Computed values

crystal & space group & case & method & remark & magnetic moment [μB/atom] \\
\hline
trigonal Cu$_{3}$AlNi$_{2}$ & #156 & - & r2SCAN+rVV10 & doubtful & 0.12 \\
hexagonal Nd$_{2}$Ni$_{2}$GeSi & #187 & - & r2SCAN+SOC & - & 1.20 \\
monoclinic TiMnAu$_{4}$ & #12 & - & optPBE-vdW & - & 0.73 \\
orthorhombic CoPt$_{2}$ & #71 & on the lattice of RhPt2 & r2SCAN-L & - & 0.89 \\
monoclinic AgMnO$_{2}$ & #12 & - & optB86b-vdW+SOC & not the ground state & 0.99 \\
xenotime-type GdAsO$_{4}$ & - & +1.12% shear strain between [110] and [001] & DFT-HSE06 & - & 1.17 \\
cubic MnFe$_{7}$ & #225 & - & DFT-r2SCAN & doubtful: two programs disagree under PBEsol & 2.92 \\
trigonal AgCuF$_{6}$ & #149 & - & LDA+U & - & 0.00 \\
B2 MnZn & Pm-3m & on the lattice of MnAl & optB88-vdW+SOC & - & 1.45 \\
tetragonal ZnGdPtGe$_{2}$ & #119 & - & DFT-r2SCAN & - & 1.41 \\
tetragonal MnFe$_{3}$Ag$_{2}$Al$_{6}$ & #107 & - & DFT-r2SCAN & doubtful & 0.45 \\
GdNbO4 & I41/amd & - & DFT-r2SCAN & - & 1.17 \\